Simulation summary

La3CuAu2 (space group Cmmm)
functional: DFT-r2SCAN
La 5d partial density of states at the Fermi level per eV per La atom: 0.93
La 4f partial density of states at the Fermi level per eV per La atom: 0.13
Cu 3d partial density of states at the Fermi level per eV per Cu atom: 0.11
Au 5d partial density of states at the Fermi level per eV per Au atom: 0.098

Ca₂LaGa₆ (space group #191)
functional: DFT-r2SCAN
Ca 3d partial density of states at the Fermi level per eV per Ca atom: 0.31
La 5d partial density of states at the Fermi level per eV per La atom: 0.76
La 4f partial density of states at the Fermi level per eV per La atom: 0.049
Ga 4s partial density of states at the Fermi level per eV per Ga atom: 0.006
Ga 4p partial density of states at the Fermi level per eV per Ga atom: 0.27

Co₄NiPt₃ (space group #71)
functional: DFT-r2SCAN
per-atom electron population of the occupied Co(3d) states: 7.7
occupied Co 3d band center relative to the Fermi level: -2.83 eV
per-atom electron population of the occupied Ni(3d) states: 8.8
occupied Ni 3d band center relative to the Fermi level: -2.04 eV
per-atom electron population of the occupied Pt(5d) states: 9.0
occupied Pt 5d band center relative to the Fermi level: -3.85 eV

Cu₂ZnO₄ (space group #141)
functional: DFT-HSE06
calculated band gap: 2.27 eV

ZrRh₃Ga₂ (space group #164)
functional: DFT-r2SCAN
unscreened Drude plasma frequency ħω_p: 3.29 eV
minimum unscreened plasma energy over polarizations: 2.60 eV
lowest plasmon frequency: 15.30 eV
solar energy absorption of an opaque layer: 51 %
fraction of daylight transmitted by a 10-nm-thick film: 28 %
width of the photon-energy range with hyperbolic dispersion: 0.00 eV

NiAuIn2 (space group Imm2)
functional: DFT-r2SCAN
per-atom electron population of the occupied Ni(3d) states: 9.0
occupied Ni 3d band center relative to the Fermi level: -1.75 eV
per-atom electron population of the occupied Au(5d) states: 9.6
occupied Au 5d band center relative to the Fermi level: -4.81 eV
per-atom electron population of the occupied In(5s) states: 1.2
occupied In 5s band center relative to the Fermi level: -5.98 eV

CaSO3 (space group Ama2)
functional: DFT-r2SCAN
Pugh's ductility index (B/G): 2.50
longitudinal wave velocity: 6.06 km/s
transverse sound velocity: 3.10 km/s
Debye sound velocity vD: 3.47 km/s
Debye temperature (ΘD): 429 K
κL,min: 1.2 W/m-K

Rb2SrCdF6 (space group Fm-3m)
functional: DFT-r2SCAN
E_form: -3.16 eV atom⁻¹